Computed values

| Formula | Space group | System | Functional | Remark | Result |
|---|---|---|---|---|---|
| amorphous hydrogenated silicon carbide (a-SiC:H) containing 42 at.% hydrogen (Si₄₀C₄₄H₆₀ model) | - | reaction Si-C + NH3 → Si-NH2 + H-C of one molecule with one Si-C bond, at one 1.91 Å bond picked as typical, with the attacked Si bonded to 4 C, and the leaving C to 1 H and 3 Si at angles of 107°, 111° and 115° to the bond, in the product | r2SCAN+rVV10 | the glass is a bond-switching model; other bonds change too | distance from the attacked Si to the leaving C 3.09 Å; distance from the attacked Si to the molecule's N 1.85 Å; distance from the molecule's N to the transferred H 2.06 Å; distance from the leaving C to the transferred H 1.08 Å |
| amorphous In-Ga-Zn oxide (In:Ga:Zn = 5:1:6) | - | O atom (bonded to 3 In and 1 Zn; 3.68 Å from the defect) at an O vacancy (charge 0; the missing O was bonded to 3 In; nearest metals In at 1.3 Å, In at 2.2 Å, In at 3.0 Å, Zn at 3.3 Å and In at 3.3 Å) | r2SCAN | such values missed their lab check; a learned potential made the glass; includes a lasting rearrangement of the glass; the sign means little, as η is near 1 | quadrupole coupling C_Q of ¹⁷O 1.37 MHz; field-gradient asymmetry η 0.92 |
| pair of neutral Co and Ge atoms in vacuum | - | lowest state found, impact parameter b = 0, vs. Ecm | scalar-relativistic LDA | not checked against measurements | distance of closest approach (at 1000 eV) 0.546 Å; distance of closest approach (at 3000 eV) 0.3859 Å |
| CF₂O(ads) → CF₂(ads) + O(ads) on the W(110) surface | - | - | harmonic transition-state theory on RPBE//rev-vdW-DF2 | - | log10 of the forward rate constant in s⁻¹ (200 °C) 12.7; log10 of the forward rate constant in s⁻¹ (300 °C) 12.7; log10 of the forward rate constant in s⁻¹ (400 °C) 12.8; log10 of the backward rate constant in s⁻¹ (300 °C, per site at unit coverages) 2.1; log10 of the reaction probability per collision from the gas (300 °C) -0.7 |
| gas-phase dissociation PH(NHMe)2 → P(NHMe)2 + H | - | - | CCSD(T)//ωB97X-D3(BJ) | not checked against measurements | bond dissociation energy at 0 K 3.31 eV |
| α-cristobalite SiO2(101) with 4.9 single silanols per nm² | - | N atom (in Cl2H2HfN; bonded to 2 H and Hf; accepting an H bond from O) of the adsorbed product of the step O-HfCl3* + NH3 → O-HfCl2(NH2)* + HCl (earlier: HfCl4 binds at O-H and loses Cl as HCl), coverage 0.61 per nm² | HSE06 ΔSCF on r2SCAN+rVV10 geometries | its lab check passed, but had no case like this; the product may have lower forms | core-level N 1s binding energy (from the vacuum level of the adsorbate-free surface, calibrated to one measured line) 403.94 eV |
| wurtzite AlN with O on 6.25% of the anion sites and compensating vacancies on 2.08% of the cation sites | - | (0001) film at -2% biaxial strain, Al47N45O3 cell, single domain | r2SCAN+rVV10 | not checked against measurements | elastic constant C11 427 GPa; elastic constant C12 165 GPa; elastic constant C13 108 GPa; elastic constant C33 423 GPa; elastic constant C44 109 GPa |
| amorphous Si3N4 with 4.3 NH2 and 4.3 NH per nm² | - | reaction RuO4 → RuO4* (in which the surface's Si-N bond parts) at a full inhibitor layer of CF3COOH (bound by CF3COOH + NH2* → C2O2F3* + NH3; 3.4 per nm²), less one molecule per cell,, 1.16 nm² cell, gas at 10 Pa | transition-state theory on HSE06-D3(BJ)//r2SCAN+rVV10 | not checked against measurements; a lower path may exist; a structure isn't fully relaxed; from a constrained structure, not a true saddle; its edge-sharing tetrahedra may be unusually reactive; one patch of a glass that a learned potential made; the final products' energy is unknown; the slab has a lower form; with estimated vibrations | log10 of the net rate per site in s⁻¹, ignoring competing reactions (150 °C) -42.4; log10 of the net rate per site in s⁻¹, ignoring competing reactions (250 °C) -34.1; log10 of the net rate per site in s⁻¹, ignoring competing reactions (350 °C) -28.5 |
| bare monoclinic HfO2(-111) | - | reaction Hf* + 2 BBr3(g) → [2 B in Hf's place, with 2 Br adsorbed]* + HfBr4(g) at a top Hf atom (originally bonded to 6 O), 1.31 nm² cell | HSE06-D3(BJ)//r2SCAN+rVV10 | not checked against measurements | reaction energy of the conversion -5.65 eV |
| bond scission in Mo(NH₃)Cl₃* to give MoCl₃* and NH₃* on a β-Mo₂N(001) slab terminated by Mo and N atoms | - | - | harmonic transition-state theory on RPBE//rev-vdW-DF2 | the program warned about an electronic state; the barrier may be far too high, as the path may not begin at the reactant's lowest pose | log10 of the backward rate constant in s⁻¹ (300 °C, per site at unit coverages) 6.1 |
| PdAl | P213 | interstitial C | PBEsol + defect scattering theory | not checked against measurements | residual resistivity in the dilute limit 37.8 μΩ cm per at.% |
| perovskite SrTiO₃ with 1 Ga and 1 Ta both substituting for Ti per 4 formula units | - | most favorable arrangement found, cell and ions relaxed, space group P4/m, referred to pseudo-cubic axes a ≤ b ≤ c | LDA | the same calculation in PBEsol on the r2SCAN+rVV10 structure missed its lab check | optical permittivity along a 5.34; optical permittivity along b 5.34; optical permittivity along c 5.44 |
| MeSO3H adsorbed on hydroxylated α-Al2O3(0001), with 15.3 bridging OH per nm² | - | coverage 0.73 per nm², reacted: split into CH3SO3 (unbound) and H (on O), 1 O-H bond opened | ωB97M-V//r2SCAN+rVV10 | not checked against measurements; other products may be lower | reactive adsorption energy from the gas (negative if exothermic) -1.48 eV |
| Cu self-diffusion along the coherent interface of Cu(111) with two sheets of h-BN | - | 1:1 supercell match, relative rotation 0°, with the strain (0.7% and 0.7%) applied to BN | r2SCAN+rVV10 | the same calculation in r2SCAN missed its lab check; an idealized interface | migration barrier of the Cu vacancy (along [-101]) 0.61 eV; migration barrier of the Cu vacancy (along [1-21]) 0.61 eV; migration barrier of the Cu self-interstitial (along [-101]) 0.18 eV; migration barrier of the Cu self-interstitial (along [1-21]) 0.18 eV |
| non-crystalline Ga-Zn oxide of metal composition Ga:Zn = 1:1 | - | Zn atom (neighbours O at 1.86, 1.92 and 1.97 Å; nearest metal Zn at 2.84 Å; 1.97 Å from the defect) at an O vacancy (charge +1; the missing O was bonded to 1 Ga and 3 Zn; nearest metals Zn at 1.9 Å, Zn at 2.0 Å, Zn at 2.1 Å, Ga at 2.1 Å and Ga at 3.2 Å) | LAK on r2SCAN geometries | a learned potential made the glass; this form is never the stable one in HSE06 | net s spin on the atom (in its PAW sphere) 0.007 electrons; net p spin on the atom (in its PAW sphere) 0.015 electrons; net d spin on the atom (in its PAW sphere) 0.011 electrons |
| a 6-atom Ag cluster on bare MgO(100) | - | unreacted with the surface | PBEsol | the same calculation in r2SCAN+rVV10 missed its lab check | energy of the heaped or upright form less the flat-lying form 0.01 eV |
| surface step Ti(CH₃)Cl₃* + H* → Ti(CH₃)Cl₂* + HCl* on γ-TiAl(110) terminated by Al | - | - | optB88-vdW//rev-vdW-DF2 | the same calculation in rev-vdW-DF2 missed its lab check | activation barrier from the separately adsorbed reactants 2.28 eV |
| AlH(CH₃)₂I* + TiI₃* → Ti(CH₃)I₃* + AlH(CH₃)I* on Al₃Ti(110) (Al termination) | - | - | r2SCAN+rVV10//rev-vdW-DF2 | the same calculation in rev-vdW-DF2 missed its lab check; a bond is so stretched that an adsorbate may be little more than its pieces; may include the slab's own magnetism | activation barrier from the separately adsorbed reactants 0.50 eV |
| amorphous-phase TiSi₂O₆ | - | one H2 molecule, single-cell bottleneck in a ring containing 3 titanium, 3 silicon and 6 oxygen atoms, center-to-nearest-atom distance 2.16 Å in the pristine glass, closest approach 2.19 Å between H and O | r2SCAN+rVV10 | a learned potential made the glass | length of the hop over the barrier 6.2 Å; largest net move of an atom of the glass in the hop over the barrier 0.0 Å; barrier of that single hop from its shallower side (at coarser settings) 0.50 eV; barrier of that single hop from its deeper side (at coarser settings) 0.55 eV |
| amorphous InGaZnO₄ with a low mass density of 4.75 g cm⁻³ | - | O atom (bonded to 1 In, 1 Ga and 1 Zn; 3.80 Å from the defect) at interstitial H (charge +1; as a hydroxyl; nearest metals Zn at 2.4 Å, Zn at 2.4 Å, Ga at 2.7 Å, In at 2.9 Å and Zn at 3.4 Å) | r2SCAN | not checked against measurements; a learned potential made the glass; without the cell's charged background, about 0.2 eV higher per unit of positive charge; with the core hole its sign may differ | initial-state O 1s binding-energy shift (relative to its element's mean in the defect-free film) -0.02 eV; initial-state O 1s binding-energy shift (relative to the same atom without the defect) 0.08 eV |
| gas-phase ion-pair formation e⁻ + AcOMe → CH3CO⁺ + OCH3⁻ + e⁻ | - | parent molecule: methyl acetate | CCSD(T)//ωB97X-D3(BJ) | not checked against measurements | thermochemical threshold energy at 0 K 9.66 eV |
| molecular N₂ trapped interstitially in an amorphous In/Ga/Zn oxide, In:Ga:Zn = 1:1:2 | - | for EF at the CB minimum and a reservoir of N₂ gas, at the edge of a void where it settles at charge 0 as undissociated N₂, one N having zero metal coordination and its partner attached to Zn at 2.31 Å | HSE06 | a learned potential made the glass; not checked against measurements; without dispersion; one site in one model | formation energy (charge 0) 0.88 eV |
| freestanding (001)-oriented ZrO₂ thin film 8 cation layers thick, cut from the ferroelectric orthorhombic Pca2_1 phase | - | polar c axis, 27 Å² surface cell with 2 H₂O adsorbed per face and 1 H⁺ moved from the P+ face to the P− face | PBEsol on r2SCAN+rVV10 geometries | not checked against measurements; sensitive to the arrangement of H | vacuum level at the polarization's positive face minus that at its negative face 0.56 eV |
| free-standing Hf₀.₅Zr₀.₅O₂ slab (parent phase: tetragonal P42/nmc, orientation: (110), cation layers: 5) | - | orientation given in the axes of a 3.6 × 3.6 × 5.2 Å cell, Hf planes alternating with Zr planes, both faces clean | HSE06 on r2SCAN+rVV10 geometries | not checked against measurements | energy of the crystal that it was cut from relative to the bulk monoclinic (P21/c) phase 124.8 meV per cation |
| Ru (0001), bare | - | reaction [C6H13S]* + Ru(tmm)(CO)3 → [C6H13S]Ru(tmm)(CO)2* + CO (Ru(tmm)(CO)3 = tricarbonyl(trimethylenemethane)ruthenium) at a full inhibitor layer of hexanethiol (bound by HexSH → C6H13S* + ½ H2; 5.7 per nm²), A = 1.57 nm², P = 10 Pa | transition-state theory on r2SCAN+rVV10 | not checked against measurements; a higher saddle may lie on the way; a spectator ligand has slipped on or left its metal; from a constrained structure, not a true saddle; with estimated vibrations | log10 of the net rate per site in s⁻¹, ignoring competing reactions (150 °C) -26.1; log10 of the net rate per site in s⁻¹, ignoring competing reactions (250 °C) -21.7; log10 of the net rate per site in s⁻¹, ignoring competing reactions (350 °C) -18.5 |
| H-covered Si(001)-2×1, strained by −3.0% in its plane | - | reaction H* + H* → H2(g) (recombinative desorption) with one atom from each of two neighbouring top atoms that aren't dimerised (SiH-H and SiH-H), cell cross-section 2.22 nm² parallel to the surface | transition-state theory on ωB97M-V//r2SCAN+rVV10 | r2SCAN+rVV10 missed its lab check on barriers; a lower path may exist | log10 of the rate constant of crossing the barrier in s⁻¹ (400 °C) -8.0; log10 of the rate constant of crossing the barrier in s⁻¹ (600 °C) -3.0; log10 of the rate constant of crossing the barrier in s⁻¹ (800 °C) 0.1; log10 of the rate constant of crossing the barrier in s⁻¹ (1000 °C) 2.2 |
| the reaction RhCl2* → RhCl* + Cl* on Rh(211) precovered with 5.6 CO per nm² | - | 1.07 nm² cell | rev-vdW-DF2 | this method missed its lab check on clean surfaces' barriers | activation barrier from the adsorbed reactant 0.38 eV; reverse activation barrier from the separately adsorbed products 0.35 eV; energy of the transition state less that on the clean surface, both relative to the gas 0.72 eV |
| Ge | - | Fe interstitial (Feᵢ), q = +1, 3 unpaired spins | HSE06 | rough, as its electronic state depends on the k-points; rough, as an atom is too loosely held to be harmonic | stretching force constant between Fe and Ge (the 2 nearest Ge) 3.2 eV/Å²; stretching force constant between Fe and Ge (the 3rd to 4th nearest Ge) 2.4 eV/Å²; stretching force constant between Fe and Ge (the 5th nearest Ge) 1.4 eV/Å²; stretching force constant between Fe and Ge (the 6th to 9th nearest Ge) 1.2 eV/Å²; stretching force constant between Fe and Ge (the 10th nearest Ge) 0.9 eV/Å² |
| GaN(0001), with OH on three in four of the top Ga atoms and H2O on the rest | - | band of the scissor of OH2 bonded to Ga (the lower in wavenumber of 2 such; 2 modes per cell), 1.0 nm² cell | PBEsol | the slab has an unscreened polarization field | harmonic wavenumber (intensity-weighted mean) 1454 cm-1 |
| the gas-phase dissociative ionization e⁻ + XeF4 → XeF3 + F⁺ + 2 e⁻ | - | - | ωB97M-V//ωB97X-D3(BJ) | not checked against measurements | thermochemical threshold energy at 0 K 19.58 eV |
| an O vacancy near the interface of Al2O3 on In-terminated InP(001) | - | 0.1 Å into the amorphous Al2O3 from interface 1, the upper cation-terminated (001) face of InP against Al2O3, total charge +1, reaction: H in the O vacancy → the vacancy + H on a nearby anion | r2SCAN + harmonic transition-state theory | one path at one site in one model; only H's modes are counted; no tunnelling; not checked against measurements | kinetic isotope effect on the forward rate, hydrogen over deuterium (at 125 °C) 2.1; kinetic isotope effect on the forward rate, hydrogen over deuterium (at 400 °C) 1.7 |
| breakdown of HCOOH already adsorbed on iridium (211) into HCO* and OH* | - | - | rev-vdW-DF2 | - | C-O distance in the transition state (breaking bond) 1.90 Å; magnitude of the transition state's imaginary frequency (rigid slab) 285 cm-1; net Bader charge on the adsorbate in the transition state -0.58 e; zero-point correction to the forward barrier -0.05 eV |